{"formula": "hexagonal Ta5N6", "sg": "No. 193", "case": "fluorine trapped by the tantalum vacancy, energetically most favorable Ta site, F adjacent to 2 Ta and 4 N", "xc": "PBEsol on rescaled r2SCAN geometries", "remark": "not checked against measurements; the real crystal is probably full of vacancies, unlike this ideal one; includes the vacancy's move to another kind of site; a site further from the vacancy may bind it more", "E_b of interstitial F to the vacancy (no ZPE, E_b > 0 for attraction) [eV]": 0.38, "trapping energy of interstitial fluorine at the vacancy (positive if trapping is favourable, including r2SCAN zero-point energy) [eV]": 0.36}
{"formula": "orthorhombic iridium monosilicide (IrSi)", "sg": "No. 62", "case": "fluorine trapped by the iridium vacancy, F coordinated by 1 Si and 1 Ir", "xc": "PBEsol on rescaled r2SCAN geometries", "remark": "not checked against measurements", "E_b of interstitial F to the vacancy (no ZPE, E_b > 0 for attraction) [eV]": 2.38, "trapping energy of interstitial fluorine at the vacancy (positive if trapping is favourable, including r2SCAN zero-point energy) [eV]": 2.38}